Simulation summary

ordered Ba₀.₅Ca₀.₅Si₂ (C222₁, orthorhombic), (110) face, 13.0 Å film by BLYP (remark: doubtful: it includes the strain energy of another functional's geometry) -> surface energy 0.4 J/m2
LiBeAs (P4/nmm, tetragonal), (100) face, 7.5 Å film by GGA-PBE -> electron affinity 2.8 eV